the TaC gate on 2.1 nm HfO2 with a 0.5 nm SiO2 interfacial layer, 3 N in the oxygen plane and 3 Ru in the plane of contact was studied in Tsu-Esaki tunnelling with the PBEsol/HSE06 barrier and PBEsol band mass, where its log10 of the gate leakage equals -3.95 A/cm².
WC on 2.2 nm HfO2 and 0.5 nm SiO2, oxygen plane with 1 C and 2 N was studied in Tsu-Esaki tunnelling with the PBEsol/HSE06 barrier and PBEsol band mass, where its log10 of the gate leakage equals -4.03 A/cm².
Within Tsu-Esaki tunnelling with the PBEsol/HSE06 barrier and PBEsol band mass, ZrN on 1.8 nm HfO2 and 0.5 nm SiO2, cap plane with 1 Y, oxygen plane with 3 vacant, contact plane with 4 vacant is found to have a log10 of the gate leakage of -2.47 A/cm².
Within Tsu-Esaki tunnelling with the PBEsol/HSE06 barrier and PBEsol band mass, the HfN gate on 2.2 nm HfO2 with a 0.5 nm SiO2 interfacial layer (2 C + 1 N in the O plane, 3 C + 1 vacant in the 2nd plane) is found to have a log10 of the gate leakage of -2.64 A/cm².